Calculated properties

ωB97M-V/C-PCM//B3LYP-D4 predicts that the reaction of H2O with SiF3(OH) in water to give HF and SiF2(OH)2 (purely implicit solvation in pure water, undissociated molecules at 1 M) (remark: checked against only a few measurements) has a free energy of reaction ΔGr (T = 25 °C) of 17.2 kJ/mol.
DLPNO-CCSD(T)/CBS//B3LYP-D4 plus ωB97M-V/SMD solvation gives the aqueous reaction H2O + [PH(O)2(OPH(O)(OH))]⁻ → PH(O)(OH)2 + [PH(O)2(OH)]⁻ (purely implicit solvation in pure water, undissociated molecules at 1 M) (remark: checked against only a few measurements) a free energy of reaction ΔGr (T = 25 °C) of -0.1 kJ/mol.
PBE0-D3(BJ)/SMD//B3LYP-D4 gives the process HF + Si(OH)(NH2)2(N(SiH3)2) → SiF(OH)(NH2)2 + SiH3(NHSiH3) in the aqueous phase (purely implicit solvation in pure water, undissociated molecules at 1 M) (remark: checked against only a few measurements; the continuum hydrates HF too weakly) a free energy of reaction ΔGr (T = 25 °C) of -77.9 kJ/mol.
LC-ωPBE-D3(BJ)/SMD//B3LYP-D4 gives the aqueous reaction H2O2 + Ga(OH)2(PH2)(H2O) → H2O + Ga(OH)2(OPH2)(H2O) (undissociated molecules at 1 mol/L in pure water, no explicit solvent) (remark: checked against only a few measurements) a free energy of reaction ΔGr (T = 25 °C) of -336.5 kJ/mol.
PBE0-D3(BJ)/SMD//B3LYP-D4 gives the reaction of H2O with SiH2(OH)(OSiH3) in water to give SiH2(OH)2 and SiH3(OH) (purely implicit solvation in pure water, undissociated molecules at 1 M) (remark: checked against only a few measurements) a free energy of reaction ΔGr (T = 25 °C) of 5.5 kJ/mol.
PBE0-D3(BJ)/SMD//B3LYP-D4 gives the formation of Ga(OH)2(NH2)(H2O) and Ga(OH)3(H2O) from NH3 and Ga(OH)2(OGa(OH)2(H2O))(H2O) in aqueous solution (purely implicit solvation in pure water, undissociated molecules at 1 M) (remark: checked against only a few measurements) a free energy of reaction ΔGr (T = 25 °C) of -0.2 kJ/mol.
r2SCAN-D4/SMD//B3LYP-D4 predicts that the aqueous reaction H3PO4 + SiH2(SiH3)2 → P(O)(OH)2(OSiH2SiH3) + SiH4 (undissociated molecules at 1 mol/L in pure water, no explicit solvent) (remark: checked against only a few measurements) has a free energy of reaction ΔGr (T = 25 °C) of -59.4 kJ/mol.
DLPNO-CCSD(T)/CBS//B3LYP-D4 plus ωB97M-V/SMD solvation gives the aqueous reaction HF + Si(OH)2(NHSiH3)2 → SiH3(NH2) + SiF(OH)2(NHSiH3) (undissociated molecules at 1 mol/L in pure water, no explicit solvent) (remark: checked against only a few measurements; the continuum hydrates HF too weakly) a free energy of reaction ΔGr (T = 25 °C) of -71.8 kJ/mol.
LC-ωPBE-D3(BJ)/SMD//B3LYP-D4 gives the aqueous conversion of H3PO4 and SiF(OH)2(NHSiH3) into SiH3(NH2) and SiF(OH)2(OP(O)(OH)2) (purely implicit solvation in pure water, undissociated molecules at 1 M) (remark: checked against only a few measurements) a free energy of reaction ΔGr (T = 25 °C) of -20.7 kJ/mol.
DLPNO-CCSD(T)/CBS//B3LYP-D4 plus ωB97M-V/SMD solvation predicts that the reaction of H2O with Si(OSiH3)3(NHSiH3) in water to give SiH3(NH2) and Si(OH)(OSiH3)3 (purely implicit solvation in pure water, undissociated molecules at 1 M) (remark: checked against only a few measurements) has a free energy of reaction ΔGr (T = 25 °C) of -34.4 kJ/mol.
r2SCAN-D4/SMD//B3LYP-D4 predicts that the aqueous reaction H2O2 + GeH2(OH)(GeH3) → H2O + GeH(OH)2(GeH3) (undissociated molecules at 1 mol/L in pure water, no explicit solvent) (remark: checked against only a few measurements) has a free energy of reaction ΔGr (T = 25 °C) of -375.7 kJ/mol.
ωB97M-V/C-PCM//B3LYP-D4 predicts that the aqueous conversion of SiF(NHSiH3)3 and H3PO4 into SiH3(NH2) and SiF(NHSiH3)2(OP(O)(OH)2) (purely implicit solvation in pure water, undissociated molecules at 1 M) (remark: checked against only a few measurements) has a free energy of reaction ΔGr (T = 25 °C) of -28.7 kJ/mol.
ωB97M-V/C-PCM//B3LYP-D4 gives the reaction of H2O with SiH3Br in water to give HBr and SiH3(OH) (purely implicit solvation in pure water, undissociated molecules at 1 M) (remark: checked against only a few measurements) a free energy of reaction ΔGr (T = 25 °C) of -2.0 kJ/mol.
LC-ωPBE-D3(BJ)/SMD//B3LYP-D4 gives the aqueous reaction CH3C(O)OOH + H14Si9 (SMILES [SiH2]1[SiH]2[SiH2][SiH]3[SiH2][SiH]1[SiH2][SiH]3[SiH2]2) → CH3COOH + H14OSi9 (SMILES O1[SiH]2[SiH2][SiH]3[SiH2][SiH]1[SiH2][SiH]([SiH2]2)[SiH2]3) (purely implicit solvation in pure water, undissociated molecules at 1 M) (remark: checked against only a few measurements) a free energy of reaction ΔGr (T = 25 °C) of -466.9 kJ/mol.
ωB97M-V/C-PCM//B3LYP-D4 predicts that the reaction of S(O)2(OH)(OOH) with Si2H6 in water to give H2SO4 and SiH3(OSiH3) (purely implicit solvation in pure water, undissociated molecules at 1 M) (remark: checked against only a few measurements) has a free energy of reaction ΔGr (T = 25 °C) of -526.2 kJ/mol.
r2SCAN-D4/SMD//B3LYP-D4 predicts that the formation of Sc(OH)2(NH2)(H2O) and ScF(OH)2(H2O) from HF and Sc(OH)2(NHSc(OH)2(H2O))(H2O) in aqueous solution (purely implicit solvation in pure water, undissociated molecules at 1 M) (remark: checked against only a few measurements; the continuum hydrates HF too weakly) has a free energy of reaction ΔGr (T = 25 °C) of -113.3 kJ/mol.